Computed values

## ordered Ga0.5Al1.5O3 (space group Pna21, No. 33)
r²SCAN results
formation energy: -2.98 eV per atom

## Nb2IrB3 (space group P-3m1, No. 164)
r²SCAN results
formation energy: -0.61 eV per atom

## WGeSi (space group P4/nmm, No. 129)
r²SCAN results
formation energy: -0.14 eV per atom

## PbMg2O4 (space group P21/c, No. 14)
r²SCAN results
formation energy: -2.03 eV per atom

## K4Mo2O6S2·3H2O (space group C2/c)
r²SCAN results
formation energy: -1.63 eV per atom

## Pt5Al2Ge (space group Pbam)
r²SCAN results
formation energy: -0.70 eV per atom

## LaBe3N3 (space group Pm-3n, No. 223)
r²SCAN results
formation energy: -1.18 eV per atom

## Ni2Ge (space group P4/nmm, No. 129)
revTPSS results
formation energy: -0.32 eV per atom
measured: Ni2Ge (Pnma): formation enthalpy -26.3 kcal/mol, or -0.38 eV/atom (298 K)